First-principles data

InB5P4As2 (P3m1); HSE (remark: without LO-TO splitting); highest-frequency Γ mode without LO–TO splitting 809 1/cm
YAu2Si2 (I4/mmm); GGA-PBEsol (remark: without LO-TO splitting); highest-frequency Γ mode without LO–TO splitting 489 1/cm
Y2PtN2 (I4/mmm); MACE-MPA-0 (machine-learned potential) (remark: without LO-TO splitting); highest-frequency Γ mode without LO–TO splitting 422 1/cm
MgZn2SSe2 (Cm); r²SCAN (remark: without LO-TO splitting); highest-frequency Γ mode without LO–TO splitting 340 1/cm
ordered Mg0.25Cd0.75S (R3m); HSE (remark: without LO-TO splitting); highest-frequency Γ mode without LO–TO splitting 368 1/cm
Co5Pd (P-3m1), external pressure of 15 GPa; CHGNet 0.3.0 (machine-learned potential) (remark: without LO-TO splitting); highest-frequency Γ mode without LO–TO splitting 275 1/cm
TaBiV2O10 (Amm2), on the lattice of TaNbV2O10; r²SCAN (remark: without LO-TO splitting); highest-frequency Γ mode without LO–TO splitting 992 1/cm
Hf2TaAu (P4/mmm); optPBE-vdW (remark: without LO-TO splitting); highest-frequency Γ mode without LO–TO splitting 164 1/cm
MgAgAl4 (C2/m), +2.4% (001) biaxial strain; HSE (remark: without LO-TO splitting); highest-frequency Γ mode without LO–TO splitting 315 1/cm
D022 Mn3Ge; r²SCAN (remark: not the ground state; without LO-TO splitting); highest-frequency Γ mode without LO–TO splitting 310 1/cm
cubic CsO4Cl; DFT-LDA (remark: without LO-TO splitting); highest-frequency Γ mode without LO–TO splitting 1072 1/cm
LaLuO3 (P-6m2); GGA-PBEsol (remark: without LO-TO splitting); highest-frequency Γ mode without LO–TO splitting 624 1/cm